{"formula": "EI fragmentation IrCl(NH2) + e⁻ → [NH2]⁺ + IrCl + 2e⁻ (gas phase)", "xc": "PBE0-D3(BJ)//ωB97X-D3(BJ)", "remark": "not checked against measurements; a ground state's spin is unsure", "thermochemical onset at 0 K [eV]": 14.56}
{"formula": "single gas-phase pair of neutral Ti and Nb atoms", "case": "lowest electronic state identified", "xc": "scalar-relativistic r2SCAN", "HOMO energy at 2 Å [eV]": -3.73}